GGA-PBEsol gives a neutral Ti-on-Co antisite defect (Ti_Co) in Ti7Co3 in #186 (40-atom cell, Ti-rich) a defect formation enthalpy ΔH_f of 0.9 eV. PET-MAD-S 1.6 (machine-learned potential) predicts that a neutral Bi vacancy in SrAgBiSe3 in P21/m (24-atom cell, from the pure elements) has a defect formation enthalpy ΔH_f of 3.4 eV. MACE-MPA-0 (machine-learned potential) predicts that a neutral Al-on-Sb antisite defect (Al_Sb) (site 2 of 3) in Ga6AlAsSb6 in #44 (28-atom cell, from the pure elements) has a defect formation enthalpy ΔH_f of 1.1 eV. r2SCAN+D3(BJ)-ATM gives a neutral Ga-on-P antisite defect (Ga_P) (site 6 of 8) in In4Ga3AlP8 in #6 (32-atom cell, from the pure elements) (remark: doubtful) a defect formation enthalpy ΔH_f of 2.9 eV.